DFT results

formula, symmetry, system, functional, remark, result
gas-phase dissociative ionization e⁻ + Zr(OiPr) → Zr⁺ + OiPr + 2 e⁻, -, -, r2SCAN-D4//ωB97X-D3(BJ), not checked against measurements; an atom's spin-orbit lowering may be too small, thermochemical threshold energy at 0 K 11.16 eV
amorphous Al2O3 with 7.2 F per nm², -, surface Al atom (bonded to 4 O; 2.7 Å below the surface's top heavy atom), r2SCAN ΔSCF on r2SCAN+rVV10 geometries, "its lab check passed, but had no case like this; one small patch, and a learned potential made the glass; the surface is metastable, as it has a lower form; its calibration, in a metal, may not carry over", "core-level Al 2p3/2 binding energy (from the vacuum level, calibrated to one measured line) 81.53 eV"
ruthenium monosilicide, Pm-3m, Ru on Si's site paired with one Si vacancy, PBEsol, the same calculation in r2SCAN missed its lab check on diffusion in compounds, "migration barrier 1.91 eV; activation energy of diffusion, formation plus migration (stoichiometric crystal at 300 °C) 6.90 eV"
amorphous HfO2 with 6.7 OH per nm², -, "reaction O-H* + Hf(NEtMe)4 → O-Hf(NEtMe)3* + HNEtMe (Hf(NEtMe)4 = tetrakis(ethylmethylamido)hafnium) at a full inhibitor layer of aniline (bound by aniline + OH* → C6H6N* + H2O; 4.2 per nm²), less one molecule per cell,, 1.19 nm² cell, gas at 10 Pa", transition-state theory on r2SCAN+rVV10, "not checked against measurements; a surface atom is drawn up, over an unknown barrier; an unconfirmed saddle; crowded by its periodic images; one patch of a glass that a learned potential made; with estimated vibrations", "log10 of the net rate per site in s⁻¹, ignoring competing reactions (150 °C) -10.8; log10 of the net rate per site in s⁻¹, ignoring competing reactions (250 °C) -9.5; log10 of the net rate per site in s⁻¹, ignoring competing reactions (350 °C) -8.6"